ZrMoS$_2$Te$_2$ in No. 8 by HISS → N(E) within ~0.2 eV of E$_F$ 0.280 states/eV per atom
Hf$_5$N$_4$ in No. 166 by r2SCAN → N(E) within ~0.2 eV of E$_F$ 0.455 states/eV per atom
Hf2NbAg in P4/mmm, (110) surface, 4.8 Å film by r2SCAN → N(E) within ~0.2 eV of E$_F$ 1.343 states/eV per atom
ScPd, (110) film, about 9 Å thick by r2SCAN → N(E) within ~0.2 eV of E$_F$ 0.828 states/eV per atom
MoCo$_3$ in No. 59, (100) facet, 8.0 Å film by r²SCAN+rVV10 (remark: doubtful) → N(E) within ~0.2 eV of E$_F$ 0.854 states/eV per atom, spin polarisation of the electronic states near the Fermi level -15.93 %, maximum local spin moment 1.526 μB
AuPb$_3$ in No. 121, (101) facet, 8.0 Å film by PBEsol (remark: doubtful) → N(E) within ~0.2 eV of E$_F$ 0.454 states/eV per atom
CaBi in No. 123, (110) facet, 5.2 Å film by HSE06 → N(E) within ~0.2 eV of E$_F$ 0.863 states/eV per atom
ThCr2Si2-type RbCo$_2$Se$_2$, (100) facet, 7.6 Å film by HSE06 → N(E) within ~0.2 eV of E$_F$ 0.067 states/eV per atom, spin polarisation of the electronic states near the Fermi level -99.83 %, maximum local spin moment 2.376 μB
VRh in No. 65, (100) facet, 11.5 Å film by r²SCAN+SOC → N(E) within ~0.2 eV of E$_F$ 1.082 states/eV per atom
Hf$_2$RuAl$_3$ in No. 194, (10-10) facet, 13.6 Å film by r2SCAN → N(E) within ~0.2 eV of E$_F$ 0.716 states/eV per atom
Sc2PBi in R-3m, (11-20) surface, 7.6 Å film by r2SCAN → N(E) within ~0.2 eV of E$_F$ 0.247 states/eV per atom
Rb$_2$CrCl$_4$ in No. 139, (100) facet, 9.9 Å film by PBEsol → N(E) within ~0.2 eV of E$_F$ 0.153 states/eV per atom, spin polarisation of the electronic states near the Fermi level 100 %, maximum local spin moment 3.574 μB
ScRu$_4$Sn$_6$ in No. 121, (001) facet, 14.6 Å film by HSE06 → N(E) within ~0.2 eV of E$_F$ 0.312 states/eV per atom
TiPdZn2 in F-43m, (110) surface, 10.8 Å film by rMS-RPBEl → N(E) within ~0.2 eV of E$_F$ 0.556 states/eV per atom
Ta4Mo3 in R-3m by r2SCAN → N(E) within ~0.2 eV of E$_F$ 0.738 states/eV per atom
HfNi$_2$As$_2$ in No. 164, (11-20) facet, 7.9 Å film by HISS → N(E) within ~0.2 eV of E$_F$ 0.314 states/eV per atom